First-principles data

When TiV4Si3 (space group I4/mcm) is calculated with r2SCAN, the mean atoms-in-molecules (AIM) charge on Ti is 0.97 e, the mean atoms-in-molecules (AIM) charge on V is 0.75 e and the mean atoms-in-molecules (AIM) charge on Si is -1.32 e.

When Cu4PtLa (space group P-6m2, no. 187) is calculated with r2SCAN, the mean atoms-in-molecules (AIM) charge on La is 1.55 e, the mean atoms-in-molecules (AIM) charge on Pt is -1.07 e and the mean atoms-in-molecules (AIM) charge on Cu is -0.12 e.

We ran r2SCAN on Hf5Co6Zn (space group Immm) and found that its mean atoms-in-molecules (AIM) charge on Hf is 1.42 e, its mean atoms-in-molecules (AIM) charge on Co is -1.17 e and its mean atoms-in-molecules (AIM) charge on Zn is -0.05 e.

We ran r2SCAN on Ca3TaAs3O (space group Pnma) and found that its mean atoms-in-molecules (AIM) charge on Ca is 1.49 e, its mean atoms-in-molecules (AIM) charge on Ta is 1.74 e, its mean atoms-in-molecules (AIM) charge on As is -1.62 e and its mean atoms-in-molecules (AIM) charge on O is -1.35 e.

We ran r2SCAN on PtPd3Y2Ge4 (space group P-4m2, no. 115) and found that its mean atoms-in-molecules (AIM) charge on Y is 1.80 e, its mean atoms-in-molecules (AIM) charge on Pd is -0.85 e, its mean atoms-in-molecules (AIM) charge on Pt is -1.07 e and its mean atoms-in-molecules (AIM) charge on Ge is 0.01 e.

We ran r²SCAN+rVV10 on Au3NbTe2Se2 (space group Cmm2) and found that its mean atoms-in-molecules (AIM) charge on Au is -0.25 e, its mean atoms-in-molecules (AIM) charge on Nb is 1.49 e, its mean atoms-in-molecules (AIM) charge on Te is 0.01 e and its mean atoms-in-molecules (AIM) charge on Se is -0.39 e.

We ran r2SCAN on LiPd6Si4 (space group P-6m2) and found that its mean atoms-in-molecules (AIM) charge on Li is 0.89 e, its mean atoms-in-molecules (AIM) charge on Pd is -0.57 e and its mean atoms-in-molecules (AIM) charge on Si is 0.63 e.

When MgCrO5P (space group C2/c, no. 15) is calculated with r²SCAN+U, the mean atoms-in-molecules (AIM) charge on Mg is 1.77 e, the mean atoms-in-molecules (AIM) charge on Cr is 1.96 e, the mean atoms-in-molecules (AIM) charge on P is 3.87 e and the mean atoms-in-molecules (AIM) charge on O is -1.52 e.

When SrAsSe3 (space group P21/c, no. 14) is calculated with r²SCAN+rVV10, the mean atoms-in-molecules (AIM) charge on Sr is 1.55 e, the mean atoms-in-molecules (AIM) charge on As is 0.49 e and the mean atoms-in-molecules (AIM) charge on Se is -0.68 e.

When In4RuNiSr2 (space group Amm2, no. 38) is calculated with r2SCAN, the mean atoms-in-molecules (AIM) charge on Sr is 1.33 e, the mean atoms-in-molecules (AIM) charge on Ni is -0.76 e, the mean atoms-in-molecules (AIM) charge on Ru is -1.07 e and the mean atoms-in-molecules (AIM) charge on In is -0.21 e.

We ran r2SCAN on Ga7Rb (space group R-3m, no. 166) and found that its mean atoms-in-molecules (AIM) charge on Rb is 0.76 e and its mean atoms-in-molecules (AIM) charge on Ga is -0.11 e.

We ran r2SCAN on AgTe2F11 (space group Ima2, no. 46) and found that its mean atoms-in-molecules (AIM) charge on Ag is 0.86 e, its mean atoms-in-molecules (AIM) charge on Te is 3.32 e and its mean atoms-in-molecules (AIM) charge on F is -0.68 e.

We ran r2SCAN on Rh4Mg3As (space group I4/mmm, no. 139) and found that its mean atoms-in-molecules (AIM) charge on Mg is 1.60 e, its mean atoms-in-molecules (AIM) charge on Rh is -1.18 e and its mean atoms-in-molecules (AIM) charge on As is -0.08 e.

When Rb2CdP2Se6 (space group P21/c) is calculated with r²SCAN+rVV10, the mean atoms-in-molecules (AIM) charge on Rb is 0.84 e, the mean atoms-in-molecules (AIM) charge on Cd is 0.88 e, the mean atoms-in-molecules (AIM) charge on P is 0.43 e and the mean atoms-in-molecules (AIM) charge on Se is -0.57 e.

We ran r2SCAN on Y5AgAu4 (space group P4/mmm) and found that its mean atoms-in-molecules (AIM) charge on Y is 1.71 e, its mean atoms-in-molecules (AIM) charge on Ag is -1.47 e and its mean atoms-in-molecules (AIM) charge on Au is -1.77 e.

We ran r²SCAN+rVV10 on La3Se2S (space group Immm, no. 71) and found that its mean atoms-in-molecules (AIM) charge on La is 1.55 e, its mean atoms-in-molecules (AIM) charge on Se is -1.52 e and its mean atoms-in-molecules (AIM) charge on S is -1.61 e.

We ran r²SCAN+rVV10 on C15H9F5N2O2 (space group P-1, no. 2) and found that its mean atoms-in-molecules (AIM) charge on C is 0.46 e, its mean atoms-in-molecules (AIM) charge on H is 0.17 e, its mean atoms-in-molecules (AIM) charge on O is -1.24 e, its mean atoms-in-molecules (AIM) charge on N is -1.33 e and its mean atoms-in-molecules (AIM) charge on F is -0.67 e.

We ran r²SCAN+rVV10 on C6H7N5O4S (space group P-1) and found that its mean atoms-in-molecules (AIM) charge on C is 0.35 e, its mean atoms-in-molecules (AIM) charge on H is 0.35 e, its mean atoms-in-molecules (AIM) charge on O is -1.39 e, its mean atoms-in-molecules (AIM) charge on N is -0.60 e and its mean atoms-in-molecules (AIM) charge on S is 4.03 e.

When ReTeSCl4 (space group I-4, no. 82) is calculated with r²SCAN+rVV10, the mean atoms-in-molecules (AIM) charge on Re is 1.13 e, the mean atoms-in-molecules (AIM) charge on Te is 1.23 e, the mean atoms-in-molecules (AIM) charge on S is -0.41 e and the mean atoms-in-molecules (AIM) charge on Cl is -0.49 e.

We ran r²SCAN+rVV10 on Ag2LiAsSe4 (space group I-4, no. 82) and found that its mean atoms-in-molecules (AIM) charge on Li is 0.87 e, its mean atoms-in-molecules (AIM) charge on Ag is 0.34 e, its mean atoms-in-molecules (AIM) charge on As is 0.68 e and its mean atoms-in-molecules (AIM) charge on Se is -0.56 e.

We ran r2SCAN on Pd12TiY3 (space group P4/mmm, no. 123) and found that its mean atoms-in-molecules (AIM) charge on Y is 1.73 e, its mean atoms-in-molecules (AIM) charge on Ti is 1.59 e and its mean atoms-in-molecules (AIM) charge on Pd is -0.56 e.

We ran r²SCAN+rVV10 on Rb2PoBr6 (space group I4/m, no. 87) and found that its mean atoms-in-molecules (AIM) charge on Rb is 0.87 e, its mean atoms-in-molecules (AIM) charge on Po is 1.64 e and its mean atoms-in-molecules (AIM) charge on Br is -0.56 e.

When HgSO4·3H2O (space group Cc, no. 9) is calculated with r²SCAN+rVV10, the mean atoms-in-molecules (AIM) charge on Hg is 1.24 e, the mean atoms-in-molecules (AIM) charge on H is 0.65 e, the mean atoms-in-molecules (AIM) charge on S is 4.07 e and the mean atoms-in-molecules (AIM) charge on O is -1.31 e.

We ran r2SCAN on RuBa2OF6 (space group Cc, no. 9) and found that its mean atoms-in-molecules (AIM) charge on Ba is 1.74 e, its mean atoms-in-molecules (AIM) charge on Ru is 2.00 e, its mean atoms-in-molecules (AIM) charge on O is -0.89 e and its mean atoms-in-molecules (AIM) charge on F is -0.77 e.

We ran r2SCAN on CuNa2F6 (space group P21/c, no. 14) and found that its mean atoms-in-molecules (AIM) charge on Na is 0.92 e, its mean atoms-in-molecules (AIM) charge on Cu is 1.81 e and its mean atoms-in-molecules (AIM) charge on F is -0.61 e.

We ran r²SCAN+rVV10 on C12H14CoN4O4S2 (space group P-1, no. 2) and found that its mean atoms-in-molecules (AIM) charge on Co is 1.46 e, its mean atoms-in-molecules (AIM) charge on C is 0.23 e, its mean atoms-in-molecules (AIM) charge on O is -0.97 e, its mean atoms-in-molecules (AIM) charge on N is -1.11 e, its mean atoms-in-molecules (AIM) charge on H is 0.27 e and its mean atoms-in-molecules (AIM) charge on S is 0.16 e.

When Pd3CaSi2 (space group P6/mmm, no. 191) is calculated with r2SCAN, the mean atoms-in-molecules (AIM) charge on Ca is 1.47 e, the mean atoms-in-molecules (AIM) charge on Pd is -0.76 e and the mean atoms-in-molecules (AIM) charge on Si is 0.41 e.

We ran r2SCAN on NiTaB2 (space group Pnma, no. 62) and found that its mean atoms-in-molecules (AIM) charge on Ta is 1.65 e, its mean atoms-in-molecules (AIM) charge on Ni is -0.19 e and its mean atoms-in-molecules (AIM) charge on B is -0.73 e.

When AuMgCuO4 (space group Imma, no. 74) is calculated with r²SCAN+U, the mean atoms-in-molecules (AIM) charge on Cu is 1.29 e, the mean atoms-in-molecules (AIM) charge on Mg is 1.76 e, the mean atoms-in-molecules (AIM) charge on Au is 1.21 e and the mean atoms-in-molecules (AIM) charge on O is -1.06 e.

When Sc5Se4S (space group I4/m, no. 87) is calculated with r2SCAN, the mean atoms-in-molecules (AIM) charge on Sc is 1.58 e, the mean atoms-in-molecules (AIM) charge on Se is -1.51 e and the mean atoms-in-molecules (AIM) charge on S is -1.87 e.

When Cu4Pt4Pd (space group I4/mmm, no. 139) is calculated with r2SCAN, the mean atoms-in-molecules (AIM) charge on Pd is 0.00 e, the mean atoms-in-molecules (AIM) charge on Pt is -0.32 e and the mean atoms-in-molecules (AIM) charge on Cu is 0.31 e.

We ran r2SCAN on HfTa6Sn6 (space group P6/mmm) and found that its mean atoms-in-molecules (AIM) charge on Hf is 1.41 e, its mean atoms-in-molecules (AIM) charge on Ta is 0.45 e and its mean atoms-in-molecules (AIM) charge on Sn is -0.68 e.